tetragonal WSi₂(112) slab with one atom of its terminating Si plane replaced by Ge by r²SCAN+rVV10 on rescaled rev-vdW-DF2 geometries (remark: the same calculation in rev-vdW-DF2 missed its lab check on pure metals) -> substitution energy (Ge taken from solid Ge, Si returned to solid Si) -0.15 eV, segregation energy (from the like site 4.4 Å deep, negative if this site is favored) -0.82 eV
Ti(NH₂)I₂* on N/Ti-terminated TiN(100) by r²SCAN+rVV10//rev-vdW-DF2 (remark: the same calculation in rev-vdW-DF2 missed its lab check) -> formation energy (against Ti(s), HI(g), NH3(g) and H2(g)) -5.87 eV
gas-phase reaction Co(MeCp)(CO)2 → Co(MeCp)(CO) + CO by PBE0-D3(BJ) (remark: this method missed its lab check) -> bond dissociation enthalpy at 298 K 139.4 kJ/mol, reaction entropy at 298 K and 1 bar 171 J/(mol K)
C (Fd3̄m, cubic), under a constant hydrostatic pressure of 8 GPa, in tension along [111], other stresses relaxed, stress and strain counted from the hydrostatic state by DFT-r2SCAN -> true tensile stress (at 13.2% tensile strain) 94.4 GPa, true tensile stress (at 13.8% tensile strain) 94.5 GPa, true tensile stress (at 14.4% tensile strain) 93.6 GPa, true tensile stress (at 15% tensile strain) 89.5 GPa
restructured a-SiO₂ with OH groups after adsorption of 0.7 HF molecules per nm², reaction HF(g) → HF(surface, split or whole), 1.45 nm² cell by HSE06//r²SCAN+rVV10 (remark: not checked against measurements; a rebuilt layer, which a real surface needn't reach; one patch of a glass that a learned potential made) -> mean reaction energy (from zero up to this coverage) -1.07 eV
GaN (P63mc), interstitial Cu at the threading edge (a-type) dislocation, Burgers vector 1/3⟨11-20⟩, line along [0001], glide plane (1-100), core structure: 5/7 ring, one defect per 10.4 Å of line by DFT-r2SCAN (remark: this method missed its lab check in Si) -> binding energy to the dislocation (positive if they attract, charge +1) 3.51 eV
a-InZnO (In:Zn = 1:5), O atom (bonded to 2 In and 2 Zn; 3.46 Å from the defect) at an O vacancy (charge 0; the missing O was bonded to 4 Zn; nearest metals Zn at 1.7 Å, Zn at 1.9 Å, Zn at 2.1 Å, Zn at 2.8 Å and Zn at 2.9 Å) by DFT-r2SCAN (remark: not checked against measurements; a learned potential made the glass; it may ionize in a larger cell; with the core hole its sign may differ) -> initial-state O 1s binding-energy shift (relative to its element's mean in the defect-free film) -0.01 eV, initial-state O 1s binding-energy shift (relative to the same atom without the defect) -0.11 eV
a-GaZnO (Ga:Zn = 2:1), O atom (neighbours Ga at 1.84 Å (which has 3 O), Ga at 1.86 Å (4 O), Zn at 1.97 Å (4 O); 2.79 Å from the defect) at an O vacancy (charge +1; the missing O was bonded to 2 Ga and 1 Zn; nearest metals Ga at 1.6 Å, Zn at 2.0 Å, Ga at 2.5 Å, Zn at 2.9 Å and Ga at 3.1 Å) by LAK on r²SCAN geometries (remark: a learned potential made the glass; this form is never the stable one in HSE06) -> net s spin on the atom (in its PAW sphere) 0.007 electrons, net p spin on the atom (in its PAW sphere) 0.045 electrons